Simulation summary

the reaction Ir(CH2CHCHCH2)(Cp)* → Ir(Cp)* + CH2CHCHCH2* on Ir(111) precovered with 5.6 NH per nm², 1.61 nm² cell by optB88-vdW//rev-vdW-DF2 (remark: the same calculation in rev-vdW-DF2 missed its lab check on clean surfaces' barriers; the layer has a lower arrangement that the search missed; counts from the reactant's rearranged layer; the top may be too high, as its layer is in a higher form than the reactant's; the search may have missed a lower arrangement of the layer; DFT didn't follow the whole path) => transition-state energy referenced to the vapour-phase reactant 1.22 eV
CH₃OH* → CH₂OH* + H* on Ru(101̄5) precovered with 2.2 tmm nm⁻², 1.35 nm² cell, tmm: trimethylenemethane by rev-vdW-DF2 (remark: this method missed its lab check on clean surfaces' barriers; the layer has a lower arrangement that the search missed; the barrier may be far too high, as the path may not begin at the reactant's lowest pose; counts from the reactant's rearranged layer; the top may be too high, as its layer is in a higher form than the reactant's; the search may have missed a lower arrangement of the layer; any barrier to entering the layer is left out) => transition-state energy referenced to the vapour-phase reactant -0.17 eV
loss of one H atom from adsorbed CH₃OH to the Mo(321) surface, leaving CH₃O* and H*, at a chlorine precoverage of 7.2 atoms per nm², periodic surface cell of 1.11 square nanometres by rev-vdW-DF2 (remark: this method missed its lab check on clean surfaces' barriers; any barrier to entering the layer is left out) => transition-state energy referenced to the vapour-phase reactant -0.69 eV